DFT results

S-decorated O vacancy near the interface of amorphous SiO$_{2}$ on amorphous InGaZnO$_{4}$ (interface model 2), 3.2 Å from interface 1 on the amorphous InGaZnO$_{4}$ side
functional: HSE06
remark: one site in one model; shallow levels aren't counted
stable defect charge from VBM to CBM of amorphous InGaZnO$_{4}$: 0.00 e